Computed values

We ran HSE06 on r2SCAN geometries on a Zn atom (bonded to 4 O; 3.90 Å from the defect) at an O vacancy holding one H (charge -1; as H on metal; the missing O was bonded to 1 Ga and 2 Zn; nearest metals Zn at 1.8 Å, Zn at 2.5 Å, Ga at 2.7 Å, Zn at 3.4 Å and Ga at 3.8 Å) in amorphous InGaZnO4 of low density (5.53 g/cm³) (remark: such values missed their lab check; a learned potential made the glass; metals trap two of the electrons, and in HSE06 such forms are almost never as stable as charge +1) and found that its nuclear quadrupole coupling constant C_Q of ⁶⁷Zn is -19.2 MHz.